First-principles data

C16H16N4O4 (P-1) by r²SCAN+rVV10 -> shear elastic modulus 13.3 GPa, Young's modulus 34.7 GPa, Poisson's ratio 0.31, density 1.62 g/cc, bulk modulus B 16.7 GPa, universal anisotropic index 17
cubic AlTaMn2 (No. 225) by r2SCAN -> DOS at the Fermi level 0.55 per eV per atom
hexagonal Zn3AuIrNiZr3 (No. 174) by r2SCAN -> V/N 16.9 Å³/atom
monoclinic Au4Sb2Te3 (No. 12) by r²SCAN+rVV10 -> shortest Au–Te distance 2.74 angstrom, shortest Au–Sb distance 2.79 angstrom
cubic AmCdBa2O6 (No. 225) by r2SCAN -> V/N 15.8 Å³/atom
tetragonal UCs4S5 (No. 79) by r²SCAN+rVV10 -> occupation n_5p per Cs atom 6.0, cesium 5p band centre (filled states only, valence band top at zero) -7.83 eV, occupation n_6d per U atom 2.9, occupation n_5f per U atom 2.7, uranium 5f band centre (filled states only, valence band top at zero) -1.02 eV, occupation n_3p per S atom 4.7
tetragonal Au2RhY (No. 119) by HSE06 -> calculated electronic band gap 0.00 eV
monoclinic MnCuP2Se6 (No. 5) by r²SCAN+rVV10 -> density 4.80 g/cc
Ra2SrNpO6 (P21/c) by r²SCAN shifted to the HSE06 gap -> direct absorption edge (α = 1 μm⁻¹) 5.21 eV, calculated offset of the absorption onset above the band gap 0.85 eV, direct absorption edge (α = 10 μm⁻¹) 5.35 eV, direct contribution to the absorption coefficient at 589 nm 0.00 per μm, ideal solar conversion efficiency of a 0.5 micron thick PV cell without phonon-assisted absorption 0.0 %
triclinic Sb2F13 (No. 2) by r²SCAN+rVV10 -> shortest F–F bond length 1.38 angstrom, shortest Sb–F distance 1.86 angstrom
tetragonal Ga5Zn3Ca2 (No. 115) by r2SCAN -> DOS at the Fermi level 0.30 per eV per atom
hexagonal MoTaSe4 (No. 187) by r²SCAN+rVV10 -> mean Bader atomic volume of tantalum 13.6 Å³, mean Bader atomic volume of molybdenum 14.2 Å³, mean Bader atomic volume of selenium 25.3 Å³
In8Bi (I4/mmm) by r2SCAN -> unscreened Drude plasma energy 7.39 eV, minimum unscreened plasma energy over polarizations 7.15 eV, first (lowest) plasmon energy 11.11 eV, plasmonic quality factor −ε_1/ε_2 at 633 nm 2.0, solar absorptance α_s (opaque) 11 %, daylight transmittance of a 10 nm film 14 %
orthorhombic V2O5 (No. 55) by r²SCAN shifted to the HSE06 gap -> calculated offset of the absorption onset above the band gap 0.49 eV, direct absorption edge (α = 10 μm⁻¹) 3.20 eV, direct contribution to the absorption coefficient at 589 nm 0.00 per μm, ideal solar conversion efficiency of a 0.5 micron thick PV cell without phonon-assisted absorption 3.0 %
tetragonal PtFr3O4 (No. 139) by r2SCAN -> shortest Pt–O distance 1.89 angstrom, shortest Fr–O distance 3.05 angstrom
VNi4Pd2 (P1) by r2SCAN -> total magnetic moment per atom 0.19 μ_B/atom
monoclinic Mn3Ba2O8 (No. 12) by r²SCAN+U -> largest magnetic moment from the spin density integrated over an atomic sphere 2.63 μ_B
tetragonal PdK2Cl4F2 (No. 139) by r2SCAN -> occupation n_2p per F atom 5.6, fluorine 2p band centre (filled states only, valence band top at zero) -2.44 eV
cubic Li4BH10N3 (No. 199) by r2SCAN -> boron electric field gradient (V_zz) -0.063 ×10²¹ V/m², EFG asymmetry parameter η at the B site 0.00, B quadrupolar coupling magnitude 0.061 MHz, frequency of the uppermost B NQR line 0.031 MHz, nitrogen electric field gradient (V_zz) -7.45 ×10²¹ V/m², EFG asymmetry parameter η at the N site 0.81
tetragonal Cu2Pt9Rh (No. 123) by r2SCAN -> DOS at the Fermi level 0.91 per eV per atom
tetragonal AlCu2BiS4 (No. 121) by r2SCAN -> shortest Al–S distance 2.26 angstrom, shortest Cu–S distance 2.33 angstrom, shortest Bi–S distance 2.71 angstrom
monoclinic SnGaAg2 (No. 11) by r2SCAN -> Bader partial charge averaged over Ag sites -0.26 e, Bader partial charge averaged over Ga sites 0.26 e, Bader partial charge averaged over Sn sites 0.26 e
Pd3CdH (Pm-3m) by r2SCAN -> plasma energy 5.34 eV, Fermi-surface rms average of v_F 5.07 ×10⁵ m/s, product of resistivity and mean free path 10.7 ×10⁻¹⁶ Ω m²
triclinic ordered Rb3.5Na0.5ZnO3 (No. 2) by r²SCAN+SOC -> r2SCAN band gap with spin-orbit coupling 2.13 eV